According to PET-OMAD-S (machine-learned potential), TiRuPtAl (space group P4mm) has an elastic constant C44 of 92.25 GPa, a Poisson's ratio (Hill average) of 0.309, a longitudinal speed of sound in a polycrystal of 5.441 km/s, a transverse speed of sound in a polycrystal of 2.862 km/s and an elastic Debye temperature of 393.5 K.
At the PET-OMAD-S (machine-learned potential) level, Ba2SrB2O6 (space group R-3m, rhombohedral) shows an elastic constant C44 of 25.72 GPa, a Poisson's ratio (Hill average) of 0.313, a longitudinal speed of sound in a polycrystal of 5.062 km/s, a transverse speed of sound in a polycrystal of 2.642 km/s and an elastic Debye temperature of 359.2 K.
According to PET-MAD-S 1.6 (machine-learned potential), RbLiGeF6 (space group P312) has an elastic constant C44 of 15.81 GPa, a Poisson's ratio (Hill average) of 0.292, a longitudinal speed of sound in a polycrystal of 3.912 km/s, a transverse speed of sound in a polycrystal of 2.121 km/s and an elastic Debye temperature of 283.4 K.
At the PET-OMat-S (machine-learned potential) level, Hf3NbC2N2 (space group P4/mmm, tetragonal) shows an elastic constant C44 of 127.0 GPa, a Poisson's ratio (Hill average) of 0.239, a longitudinal speed of sound in a polycrystal of 6.294 km/s, a transverse speed of sound in a polycrystal of 3.685 km/s and an elastic Debye temperature of 533.5 K.
At the PET-MAD-S 1.6 (machine-learned potential) level, Ca4AsS2Cl (space group I4/mmm, tetragonal) shows an elastic constant C44 of 26.69 GPa, a Poisson's ratio (Hill average) of 0.219, a longitudinal speed of sound in a polycrystal of 5.718 km/s, a transverse speed of sound in a polycrystal of 3.430 km/s and an elastic Debye temperature of 389.3 K.
According to GGA-PBEsol, Cu3Sc3SeS5 (space group P31m, trigonal) has an elastic constant C44 of -1.82 GPa.
At the SevenNet-0 (machine-learned potential) level, RbNa2As (space group R-3m, rhombohedral) (remark: doubtful: it relaxed to a cell whose proportions differ from the given one's by over 8%) shows an elastic constant C44 of 4.92 GPa, a Poisson's ratio (Hill average) of 0.245, a longitudinal speed of sound in a polycrystal of 3.205 km/s, a transverse speed of sound in a polycrystal of 1.864 km/s and an elastic Debye temperature of 191.7 K.
According to MACE-MPA-0 (machine-learned potential), ordered Ag2S0.5Se0.5 (space group P4mm, tetragonal) has an elastic constant C44 of 2.29 GPa and a Poisson's ratio (Hill average) of 0.306.